Calculated properties

optB88-vdW//r2SCAN+rVV10 run on clean Cu(111) surface, full inhibitor layer of diethyl sulfide (bound by Et2S → C4H9S* + ½ H2), grafting density 2.7 molecules/nm², 1.48 nm² simulation cell (remark: r2SCAN+rVV10 missed its lab check on layers' densities and losses; the full layer is unfavourable at 200 °C and 100 Pa) finished: mean reaction energy per molecule = -0.09 eV, reaction energy of putting back the most weakly held molecule = -0.05 eV
rev-vdW-DF2//r2SCAN+rVV10 run on amorphous TiO₂ surface bearing 4.1 OH groups per nm², full inhibitor layer of aniline (bound by aniline + OH* → C6H6N* + H2O), grafting density 2.7 molecules/nm², 1.46 nm² simulation cell (remark: r2SCAN+rVV10 missed its lab check on layers' densities and losses; one patch of a glass that a learned potential made; the full layer is unfavourable at 200 °C and 100 Pa) finished: mean reaction energy per molecule = 0.32 eV, reaction energy of putting back the most weakly held molecule = 0.27 eV
rev-vdW-DF2//r2SCAN+rVV10 run on amorphous HfO2 with 6.7 OH per nm², full inhibitor layer of (diethylamino)trimethylsilane (bound by SiMe3(NEt2) + H* → SiC3H9* + C4H11N), 1.19 nm² cell, 2.5 molecules per nm² (remark: r2SCAN+rVV10 missed its lab check on layers' densities and losses; one patch of a glass that a learned potential made) finished: mean reaction energy per molecule = -0.86 eV, reaction energy of putting back the most weakly held molecule = -0.66 eV
rev-vdW-DF2//r2SCAN+rVV10 run on amorphous SiO₂ surface bearing 4.1 OH groups per nm², full inhibitor layer of p-toluidine (bound by toluidine + OH* → C7H8N* + H2O), grafting density 3.4 molecules/nm², 1.45 nm² simulation cell (remark: r2SCAN+rVV10 missed its lab check on layers' densities and losses; one patch of a glass that a learned potential made; the full layer is unfavourable at 200 °C and 100 Pa; the slab has a lower form; this layer may not form) finished: mean reaction energy per molecule = 0.12 eV, reaction energy of putting back the most weakly held molecule = 0.04 eV